First-principles data

formula	space group	functional	first-step Li extraction capacity [mAh/g]	Li capacity of the first reduction step [mAh/g]
monoclinic ordered Li3Ta0.5Nb0.5O4	P2, monoclinic	DFT-r2SCAN	121	48
LiVO2F2	P21/m	r2SCAN+U	105	63